Within r²SCAN, K₅SbO₄F₂ (Amm2) is found to have a number of electrons in occupied 3p states per K atom of 6.0, a centre of gravity of the occupied K 3p states with respect to the top of the valence band of -11.30 eV, a number of electrons in occupied 5s states per Sb atom of 0.7, a centre of gravity of the occupied Sb 5s states with respect to the top of the valence band of -5.96 eV, a number of electrons in occupied 5p states per Sb atom of 1.2 and a centre of gravity of the occupied Sb 5p states with respect to the top of the valence band of -2.62 eV. Within r²SCAN, Laves phase U2Fe3Ge (P63/mmc) is found to have a (ρλ)_max (worst transport axis) of 22.1 ×10⁻¹⁶ Ω m² and a transport spin polarization P_t of 28 %. Within r²SCAN, Y₅MgRh₆ (Immm) (remark: metallic, and in good metals electrons carry most of the heat) is found to have a B/G of 2.67, a longitudinal elastic wave velocity (v_l) of 4.71 km/s, a transverse acoustic velocity of 2.35 km/s, a Debye velocity of 2.64 km/s, a θ_Debye of 294 K and a minimal lattice thermal conductivity (k_min) of 0.73 W/mK. Ca₃AgGe₃ (C2/m) was studied in r²SCAN, where its average imaginary part of the interband relative permittivity (800–2500 nm) equals 9.7. NpSeBr (Pmmn) was studied in r2SCAN+rVV10, where its CBM effective mass equals 5.10 m0. C₂₂H₁₆Cd₂N₆O₈ (P1̄) was studied in r2SCAN+rVV10, where its C–H nearest-neighbor distance equals 1.08 Å, its C–O nearest-neighbor distance equals 1.25 Å, its C–N nearest-neighbor distance equals 1.32 Å, its shortest C–C distance equals 1.38 Å and its Cd–O nearest-neighbor distance equals 2.24 Å. K₂HgSnPo₄ (I4̄2m) was studied in r2SCAN+rVV10, where its hole effective mass in the ab plane equals 1.2 m0 and its hole effective mass along the c axis equals 0.22 m0. Within r²SCAN, Nb₂WMo (P4/mmm) is found to have a B_0 of 236 GPa. Within r²SCAN, Nb₅V₂Mo₅ (C2/m) is found to have a CIELAB lightness L* of 82, an a* value of 0.00, a b* coordinate in CIELAB colour space of 1 and a CIELAB chroma C* of 1. Within r²SCAN, MgNi4In (F-43m) is found to have a shear modulus G of 56.8 GPa, a Young's modulus (Y) of 151 GPa, a Poisson ratio (ν) of 0.33, a crystallographic density D_x of 7.89 g/cm³, a bulk modulus of 149 GPa and a universal elastic anisotropy index of 0.02. Within r2SCAN+U, MnInGaO₄ (Imma) is found to have a Mn-site V_zz of 2.78 ×10²¹ V/m², a Mn quadrupolar asymmetry parameter η_Q of 0.45, a magnitude of the Mn quadrupole coupling constant of 22.2 MHz, a highest Mn NQR frequency of 6.42 MHz, an In-site V_zz of -3.94 ×10²¹ V/m² and an In quadrupolar asymmetry parameter η_Q of 0.60. Within r²SCAN, RbCuTiSeS₂ (P2₁/m) is found to have an E_f of -1.2 eV per atom. Within r²SCAN, TiTa3 (Fm-3m) is found to have a shear modulus G of 44.3 GPa, a Young's modulus (Y) of 122 GPa, a Poisson ratio (ν) of 0.38, a crystallographic density D_x of 13.7 g/cm³, a bulk modulus of 168 GPa and a universal elastic anisotropy index of 0.29. Mg₂NF (R3̄m) was studied in r2SCAN shifted to the HSE06 gap, where its refractive index n (λ → ∞) equals 1.83, its ion-clamped dielectric constant equals 3.35, its optical constant n at 589 nm equals 1.95, its long-wavelength birefringence equals 0.082, its double refraction for 589 nm light equals 0.006 and its threshold energy for direct absorption of 1 per micrometer equals 2.09 eV. Rb₂CuScBr₆ (Fm3̄m) was studied in r2SCAN+rVV10, where its number of electrons in occupied 4p states per Rb atom equals 6.0, its centre of gravity of the occupied Rb 4p states with respect to the top of the valence band equals -10.83 eV, its number of electrons in occupied 3d states per Cu atom equals 9.9, its centre of gravity of the occupied Cu 3d states with respect to the top of the valence band equals -0.63 eV, its number of electrons in occupied 3d states per Sc atom equals 1.6 and its number of electrons in occupied 4p states per Br atom equals 5.6. Within r2SCAN+rVV10, AgInS₂ (P3m1) is found to have an In–S nearest-neighbor distance of 2.37 Å and an Ag–S nearest-neighbor distance of 2.48 Å.